{"formula": "cubic lead selenide (100) on a delafossite cuprous chromite (1-102) substrate", "xc": "r2SCAN+rVV10 with HSE06 band edges", "valence offset (film less substrate) [eV]": 1.05, "conduction offset (film less substrate) [eV]": -1.90}
{"formula": "R3m BaTiO3(11-20) on Fd-3m Ge(110)", "xc": "r2SCAN+rVV10 with HSE06 band edges", "valence offset (film less substrate) [eV]": -3.73, "conduction offset (film less substrate) [eV]": -0.730, "observed": "the interface of Ge with BaTiO3: conduction band offset = 0.1 eV (in size, approximate; epitaxial a-axis film on Ge with half-monolayer Sr template)"}
{"formula": "Mg(0001) on LaScO3(100) (orthorhombic perovskite structure)", "xc": "r2SCAN+rVV10", "remark": "this method failed a lab check: a work of adhesion's change between two substrates", "work of separation [J/m²]": 1.00, "work of adhesion (at most twice the metal's surface energy) [J/m²]": 0.999, "contact angle [degrees]": 59.6}
{"formula": "tetragonal Ir3Si(101)/cubic SiC2N4(111) interface", "xc": "r2SCAN+rVV10 with HSE06 band edges", "remark": "this method failed a lab check: a barrier's change between two metals on one substrate", "electron barrier [eV]": 2.90, "hole barrier [eV]": 2.66}
{"formula": "tetragonal yttrium tetraboride (100)/chalcopyrite CaGeN2(110) interface", "xc": "r2SCAN+rVV10 with HSE06 band edges", "remark": "this method failed a lab check: a barrier's change between two metals on one substrate", "electron barrier [eV]": 2.50, "hole barrier [eV]": 1.51}
{"formula": "Zr3Pb on amorphous Al2O3", "xc": "r²SCAN", "remark": "a learned potential made the glass", "work function of the parted electrode [eV]": 3.62, "unrelaxed work of separation [J/m²]": 1.84}
{"formula": "hexagonal ZrNi3(0001) grown on cubic lead selenide (111)", "xc": "r2SCAN+rVV10", "shortest distance across [Å]": 2.29, "interface dipole [eV]": 1.33}
{"formula": "body-centered tetragonal indium(101) grown on orthorhombic cobalt monoboride (210), lattice match 2", "xc": "r2SCAN+rVV10", "work of separation [J/m²]": 2.18, "shortest distance across [Å]": 2.38, "contact potential [eV]": -1.38}
{"formula": "β-YSF(0001) on a hexagonal indium(III) selenide (10-10) substrate", "xc": "r2SCAN+rVV10 with HSE06 band edges", "valence offset (film less substrate) [eV]": -0.969, "conduction offset (film less substrate) [eV]": 0.699}
{"formula": "tetragonal bismuth oxyselenide (112) grown on tetragonal La2Pd2O5(100)", "xc": "r2SCAN+rVV10", "work of separation [J/m²]": 1.41, "shortest distance across [Å]": 2.16, "interface dipole [eV]": 0.516}
{"formula": "In0.125Ga0.875As0.5625P0.4375/AlGaAs (Al fraction 0.1875) interface on a (001) GaAs substrate", "xc": "HSE06 + spin-orbit coupling", "electron barrier from the first layer into the second [eV]": 0.0158, "hole barrier from the first layer into the second [eV]": -0.0410, "calculated first layer's gap [eV]": 1.56, "calculated second layer's gap [eV]": 1.53}
{"formula": "hexagonal magnesium(10-11) grown on monoclinic yttrium orthosilicate (10-1)", "xc": "r2SCAN+rVV10", "remark": "this method failed a lab check: work of separation", "work of separation [J/m²]": 0.822}
{"formula": "cubic cobalt aluminide (110) grown on tetragonal thorium oxytelluride (001)", "xc": "r2SCAN+rVV10", "shortest distance across [Å]": 2.45, "interface dipole [eV]": 0.347}
{"formula": "orthorhombic molybdenum trioxide (100) on a triclinic CaGe2O5(100) substrate", "xc": "r2SCAN+rVV10 with HSE06 band edges", "valence offset (film less substrate) [eV]": -0.942, "conduction offset (film less substrate) [eV]": -2.41}
{"formula": "P2/c GdTaO4(001) on R-3m SnSb2Te4(0001), fit 2", "xc": "r2SCAN+rVV10 with HSE06 band edges", "remark": "4f levels left out", "valence offset (film less substrate) [eV]": -3.30, "conduction offset (film less substrate) [eV]": 2.09}
{"formula": "1L-copper tungsten sulfide/1L-phosphorene", "xc": "r2SCAN+rVV10", "binding energy [meV/Å²]": 14.4, "spacing [Å]": 3.34, "interface dipole [eV]": -0.0119}